Q: What does DFT-r2SCAN give for Sc2ZrN3 [No. 164] (spin-orbit: if heavy)?
A: The ω_log (r2SCAN, with any SOC correction) is 40.9 meV, the defect-free London length λL calculated with r2SCAN, including the spin-orbit correction if any is 47 nm, the clean-limit coherence length (r2SCAN, with any SOC correction) is 1407 nm and the product λ⟨ω²⟩ of EPC constant and mean square phonon frequency in r2SCAN, with any SOC correction is 856 meV².

Q: What does DFT-r2SCAN give for ZrRhSi [No. 62] (spin-orbit: if heavy)?
A: The ω_log (r2SCAN, with any SOC correction) is 18.8 meV, the defect-free London length λL calculated with r2SCAN, including the spin-orbit correction if any is 81 nm, the clean-limit coherence length (r2SCAN, with any SOC correction) is 100 nm, the spread of the SC gap Δ(k) over the FS (r2SCAN, incl. any SOC correction) is 39 % and the product λ⟨ω²⟩ of EPC constant and mean square phonon frequency is 302 meV².